1. Nb10Si6C (P-31m), neutral Nb vacancy (site 3 of 3), 34-atom cell, from the pure elements: PBEsol ΔEf 3.93 eV
2. Sr2LaInTe4 (P2/m), neutral In antisite on the Te site (In_Te) (next to 2 In, 1 La and 3 Sr), 32-atom cell, from the pure elements: r2SCAN ΔEf 3.66 eV
3. Mn2Fe5Al (I4/mmm), (100) surface, 7.7 Å film: HISS calculated VBM–CBM gap 0.00 eV
4. Pt2AuZn6(100) slab (C2/m), 8.1 Å film: BEEF-vdW DOS within ~0.2 eV of EF 0.340 states/eV per atom
5. Hg3STe2 (C2), substitutional Se on the S site (Se_S), 25% Se: r2SCAN calculated max. energy gap near EF 1.033 eV, calculated E_LUMO − E_HOMO 1.033 eV
6. MgZr3(001) slab (Pmmn), 11.0 Å film: HSE06 DOS within ~0.2 eV of EF 0.608 states/eV per atom
7. CaAu2Si2(100) slab (I4/mmm), 10.8 Å film: TM WF 4.27 eV
8. CaAg8Zn4 (C2/m), neutral interstitial Ca (Ca_i), 26-atom cell, from the pure elements: LDA (remark: doubtful: it includes the strain energy of another functional's geometry) ΔEf 0.73 eV
9. chalcopyrite ZnSiP2, substitutional Ge on the Si site (Ge_Si), 1 in 8: PBEsol ΔE_sub 0.45 eV
10. AlNbO4 (P2), F substituting for O (site 4 of 6), 1 in 24: DSH (remark: doubtful: differences from other cells or methods may come from unequal k-meshes, smearings or other settings) largest single-site spin moment (m_max) 0.423 μB
11. Sc2TaCo3 (P4/mmm): r2SCAN vt (polycrystal) 3.076 km s⁻¹, ΘD (elastic) 410.7 K
12. YSc4N5 (I4/m), (100) surface, 3.6 Å film: LDA E_vac − E_VBM 3.88 eV